Simulation summary

2H-MoS2 in P63/mmc, O on S's site next to interstitial H, 2H polytype, at the measured lattice, charge +1, C3v symmetry, local vibrational mode: the 2nd highest of 3, a bend or wag of H across its bond to O, 2-fold degenerate; GGA-PBEsol; harmonic frequency: 764 cm⁻¹
gas-phase reaction SiH2Me2 + H2O → SiH2Me(OH) + CH4; CCSD(T)//PBE0-D3(BJ) (remark: not checked against measurements; the barrier from the reactants' complex may be much higher); one-step enthalpic barrier at 298 K, measured from the isolated reactants: 194.6 kJ/mol
organosilicate glass (SiCOH) with 25% of its bridges as Si-CH$_{2}$-Si (Si$_{32}$C$_{16}$O$_{48}$H$_{32}$ model), reaction Si-O + H2O → Si-OH + H-O of one molecule with one Si-O bond, a single 1.63 Å bond, picked for its low TS energy, between the attacked Si (bound to 3 O, 1 C) and the leaving O (bound to 2 Si, bond angle 138°); transition-state theory on r2SCAN+rVV10 (remark: not checked against measurements; the glass is a bond-switching model; the highest of 2 saddles; rough, as the saddle's unstable mode wasn't resolved; no tunnelling or back reaction); log10 of the pre-exponential factor in s⁻¹ at 900 °C, including the zero-point contribution: 11.0
a free-standing (010) film of 6 cation layers cut from polar orthorhombic (Pca21) HfO2, polar axis c, with 4 H2O taken up on each face per 26 Å² cell; PBEsol on r2SCAN+rVV10 geometries (remark: not checked against measurements; some molecules are loosely bound and turn easily; sensitive to the arrangement of H); magnitude of the vacuum-level step across the film: 0.00 eV
electron-induced heterolytic cleavage CrO$_{2}$Br$_{2}$ → CrO$_{2}$Br⁺ + Br⁻ in the gas phase; ωB97M-V//ωB97X-D3(BJ) (remark: not checked against measurements; a ground state's spin is unsure); thermochemical threshold E$_{th}$(0 K): 9.47 eV
elementary step CCHCHCH(O)CC* + * → CCHCHCHO* + C2* on Mo(321); harmonic transition-state theory on RPBE//rev-vdW-DF2 (remark: the barrier may be too low, as DFT didn't follow the whole path); log₁₀ of the forward rate constant k$_{f}$ (s⁻¹) at 200 °C: 9.1; log₁₀ of the forward rate constant k$_{f}$ (s⁻¹) at 300 °C: 9.9; log₁₀ of the forward rate constant k$_{f}$ (s⁻¹) at 400 °C: 10.4; 300 °C reverse rate constant per site at unit coverages, log10(k/s⁻¹): 5.3
the aqueous cleavage of the B-O bond of B(OH)2-OSi(OH)3 (a cluster model of borosilicate glass) by HF with acetic acid, 3 further explicit waters, etchant at 1 mol/L, its parts already together, associative path; ωB97M-V/C-PCM//B3LYP-D4 (remark: this method missed its lab check); ΔG(isolated reactants → B–O cleavage TS4) at 25 °C: 34.1 kJ/mol; ΔG$_{PC}$ relative to isolated reactants (T = 25 °C): 18.7 kJ/mol
InGaZnO$_{4}$ in the amorphous phase, In atom (with a share of the trapped electrons; neighbours O at 2.11, 2.17 and 2.25 Å; nearest metal Zn at 2.56 Å; 3.93 Å from the defect) at interstitial H (charge -1; as a hydroxyl; nearest metals Ga at 2.3 Å, In at 2.4 Å, Ga at 2.4 Å, Ga at 2.6 Å and In at 3.0 Å); r2SCAN meta-GGA (remark: such values missed their lab check, which had only other elements; a learned potential made the glass; metals trap two of the electrons, and in HSE06 such forms are almost never as stable as charge +1; includes a lasting rearrangement of the glass); ¹¹⁵In quadrupolar coupling constant C_Q: -406 MHz; quadrupolar asymmetry parameter η$_{Q}$: 0.41
ruthenium in P6$_{3}$/mmc, No. 194, unsupported 0.7-nm-thick nanosheet with (10-10) faces, made, 6-atomic-layer film, two Ru-terminated surfaces, each with a first interlayer distance of 0.78 Å as cleaved, 8.7 O adatoms per nm² in an ordered array on the upper one; r2SCAN meta-GGA (remark: this method missed its lab check on elements' work functions; magnetic here, unlike the bulk, perhaps spuriously); electron work function W, mean of the top and bottom sides: 5.28 eV
a-Si$_{3}$N$_{4}$ slab terminated by NH$_{2}$ (4.3 nm⁻²) and NH (4.3 nm⁻²), reaction N-H* + Ru(tmm)(CO)3 → N-Ru(CO)3(tmm·H)* (Ru(tmm)(CO)3 = tricarbonyl(trimethylenemethane)ruthenium) at a full inhibitor layer of butylamine (bound by BuNH2 → C4H11N*; 1.7 per nm²), 10 Pa gas pressure, 1.16 nm² cell; transition-state theory on optB88-vdW//r2SCAN+rVV10 (remark: not checked against measurements; a higher saddle may lie on the way; an unconfirmed saddle; its edge-sharing tetrahedra may be unusually reactive; one patch of a glass that a learned potential made; other bonds change too; the slab has a lower form; with estimated vibrations); common logarithm of the rate coefficient for the reverse process (per second) at 250 °C: -0.2
H-free amorphous silicon oxycarbide with 9 at.% C (Si$_{42}$C$_{10}$O$_{64}$ model), reaction Si-O + NH3 → Si-NH2 + H-O of one molecule with one Si-O bond, one bond selected for low E$_{TS}$, r = 1.67 Å, CN(attacked Si) = 4 O, CN(leaving O) = 2 Si, θ(Si–O–Si) = 158°; rev-vdW-DF2 on r2SCAN+rVV10 geometries (remark: barely checked against measurements; the glass is a bond-switching model; other bonds change too; probably about 0.2 eV too low, to judge by coupled cluster on molecules; includes the molecule's move from another atom, where it may react more easily); barrier to reaction from the molecule's energetically most favourable state beside the bond: 0.87 eV
the gas-phase insertion NbI5 + SiH2 → Nb(SiH2I)I4; ωB97M-V//ωB97X-D3(BJ) (remark: this method missed its lab check on transition metals' reaction enthalpies; the bond is only partly broken in the product); ΔH$_{r}$(T = 298 K): -247.2 kJ/mol; reaction Gibbs energy Δ$_{r}$G at 100 °C and 1 bar: -185.1 kJ/mol; reaction Gibbs energy Δ$_{r}$G at 200 °C and 1 bar: -168.3 kJ/mol; reaction Gibbs energy Δ$_{r}$G at 300 °C and 1 bar: -151.5 kJ/mol; reaction Gibbs energy Δ$_{r}$G at 400 °C and 1 bar: -134.9 kJ/mol
reaction AlH(hfac)* → AlH* + hfac* on Al-terminated θ-CuAl2(001), hfac: hexafluoroacetylacetonate; r2SCAN+rVV10//rev-vdW-DF2 (remark: this method puts whole depositions too far uphill; the surface itself rearranges); ΔE of reaction with adsorbates at infinite separation: 0.20 eV
reaction CNH* → NH* + C* on N-terminated ε-TaN(10-11); harmonic transition-state theory on r2SCAN+rVV10//rev-vdW-DF2 (remark: the same calculation in rev-vdW-DF2 missed its lab check on barriers); log₁₀ of the forward rate constant k$_{f}$ (s⁻¹) at 200 °C: -1.7; log₁₀ of the forward rate constant k$_{f}$ (s⁻¹) at 300 °C: 0.9; log₁₀ of the forward rate constant k$_{f}$ (s⁻¹) at 400 °C: 2.8; 300 °C reverse rate constant per site at unit coverages, log10(k/s⁻¹): -4.3
hafnium silicate in I4$_{1}$/amd, No. 141, F on the O site complexed with a H interstitial defect, charge-state-specific ground-state geometry; HSE06 hybrid DFT (remark: the pair may not be bound; not checked against measurements); relaxation volume at charge +2, Fermi level at the top of the valence band: 3.7 Å3; V$_{rel}$ (q = +2, E$_{F}$ = CBM): 11.6 Å3; strain derivative of the defect formation energy, dE_f/dε, for biaxial tension in the (001) plane, q = +2, E$_{F}$ at the VBM: -56 meV/%; strain sensitivity of the defect formation energy under [100] uniaxial tensile stress, signed minimum over orientations (q = +2, Fermi level at VBM): -28 meV/%; upper limit over orientations of the formation energy vs. tensile strain slope, uniaxial stress along [100], charge +2, Fermi energy at the valence band edge: -26 meV/%
layered hexagonal (held flat) AlN with Y on 16.7% of the cation sites, clamped to the wurtzite phase's (0001) plane at +2% biaxial strain, one quasi-random Al40Y8N48 cell; HSE06 on r2SCAN+rVV10 geometries (remark: not checked against measurements); energy above the wurtzite film: 270.9 meV per formula unit
fcc Ir(111) / D023 Al3Zr(114) junction, stacking from bottom to top, 28:3 coincidence cell, strain ≤ 1.4%, close-packed rows rotated by 13° from one crystal to the next; r2SCAN meta-GGA (remark: an idealized interface); Bader charge transfer per unit area, bottom Ir (positive when this Ir donates electrons): -11.6 e/nm²; net Bader charge per unit area of the upper Al$_{3}$Zr: 11.6 e/nm²
Co(CO)$_{3}$(NO) on the Si-terminated (111) surface of CoSi$_{2}$ precovered with 2.7 Co/nm², supercell area of 1.12 nm²; optB88-vdW//rev-vdW-DF2 (remark: the same calculation in rev-vdW-DF2 missed its lab check on clean surfaces; an adsorbed state may be short-lived; it may split as it lands; it binds differently on the clean surface); E$_{ads}$ − E$_{ads}$(clean surface), positive if weaker: -1.45 eV
SiBrI$_{2}$(ads) → SiI$_{2}$(ads) + Br(ads) on hexagonal MoSi$_{2}$(10-11) (Si termination); optB88-vdW//rev-vdW-DF2 (remark: not checked against measurements; the surface itself rearranges); ΔE of reaction with adsorbates at infinite separation: -0.79 eV
amorphous mixed oxide of indium, gallium and zinc in the atomic proportions 4:2:3, Ga atom (bonded to 5 O; 2.98 Å from the defect) at an O vacancy holding two H (charge 0; as two H on metals; the missing O was bonded to 3 In; nearest metals In at 2.0 Å, In at 2.2 Å, In at 2.3 Å, Ga at 3.0 Å and Zn at 3.1 Å); r2SCAN meta-GGA (remark: such values missed their lab check; a learned potential made the glass); nuclear quadrupole coupling constant C_Q of ⁷¹Ga: 14.1 MHz; quadrupolar asymmetry parameter η$_{Q}$: 0.35
In-Zn-O in the amorphous phase (In:Zn at. ratio 1:2), In atom (neighbours O at 2.05, 2.05, 2.14, 2.19 and 2.35 Å; nearest metal Zn at 2.84 Å; 4.97 Å from the defect) at an O vacancy holding one H (charge 0; as H on metal; the missing O was bonded to 1 In and 3 Zn; nearest metals In at 1.9 Å, Zn at 1.9 Å, In at 2.4 Å, In at 2.6 Å and Zn at 3.2 Å); LAK on r2SCAN geometries (remark: a learned potential made the glass; it may ionize in a larger cell; this form is never the stable one in HSE06); s-like net spin within the atom's PAW radius: 0.001 electrons; p component of the local spin magnetization in the PAW sphere: 0.001 electrons; d contribution to the atomic spin moment inside the PAW sphere: 0.000 electrons
gas-phase SeO(OH) fragmenting into Se(OH) and atomic oxygen; PBE0-D3(BJ)//ωB97X-D3(BJ) (remark: not checked against measurements); D_0: 4.11 eV
PO(OMe)3 adsorbed on bare Cu(111), associative (non-dissociative) adsorption at 1.14 nm⁻²; r2SCAN+rVV10 (remark: this method missed its lab check); ΔE$_{ads}$ (negative means binding): -1.06 eV
Ga-Zn-O in the amorphous phase (Ga:Zn at. ratio 2:1), O atom (bonded to 2 Ga and 1 Zn; 2.42 Å from the defect) at an O vacancy holding one H (charge -1; as H on metal; the missing O was bonded to 2 Ga and 1 Zn; nearest metals Ga at 1.4 Å, Zn at 1.5 Å, Ga at 2.1 Å, Zn at 3.1 Å and Ga at 3.3 Å); HSE06 on r2SCAN geometries (remark: such values missed their lab check; a learned potential made the glass; metals trap two of the electrons, and in HSE06 such forms are almost never as stable as charge +1); ¹⁷O quadrupolar coupling constant C_Q: 5.24 MHz